B2NAs (010) (C2/m), 5.3 Å film by SevenNet-0 (machine-learned potential) -> surface energy γ 0.56 J/m²
InAl2SbAs2 (100) (Imm2), 4.2 Å film by DFT (PBEsol) -> electron affinity (EA) 3.77 eV
ZrN, (10-10)-oriented film, about 8 Å thick, with Mo for the outermost Zr by DFT (PBEsol) -> mean nearest-neighbour distance 2.176 Å, thickness excluding van der Waals radii 6.436 Å, substituent–host NN distance in the slab 2.108 Å
Li3Bi (0001) (P6_3/mmc), 8.5 Å film by DFT (PBE) -> VBM depth below vacuum 3.01 eV [experiment: Li3Bi (Fm-3m): ionisation energy 3.6 eV (photoemissive threshold)]
SnGeSb4Te8 (C2/m), sheet, 1 layer by PET-MAD-S 1.6 (machine-learned potential) (remark: doubtful: it includes the strain energy of another functional's geometry) -> formation energy per atom -0.13 eV per atom
Ta2Co (101) (I4/mcm), 7.7 Å film by DFT (PBE) -> surface energy γ 2.79 J/m²
AuCuSn2 (P312), (11-20) surface, 3.7 Å film by DFT (PBEsol) -> work function Φ 4.43 eV
Ti2GeO6 (C2) by MACE-MPA-0 (machine-learned potential) -> elastic Debye temperature θ_D 313.9 K
Ag2InGaO4 (P-6m2) by B3LYP+D4 -> calculated largest eigenvalue gap in the neighborhood of the Fermi level 1.992 eV, calculated HOMO-LUMO energy gap ΔE_HL 1.992 eV
CoNi2Si6 (Fmmm) by PET-OMat-S (machine-learned potential) -> average volume per atom 13.0 Å^3/atom
TiIrSi2 (P2_1/m) by PET-OMat-S (machine-learned potential) -> average volume per atom 14.4 Å^3/atom
HfZrO4 (Cmmm), Cu at the Zr position (Cu_Zr), 1 in 4 by r2SCAN meta-GGA -> a-axis lattice constant 6.789 Å, lattice parameter b 6.827 Å, c lattice constant 3.191 Å, average bond length at the dopant site (6 nearest neighbors) 2.010 Å, ΔV_atom/V_atom -2.490 %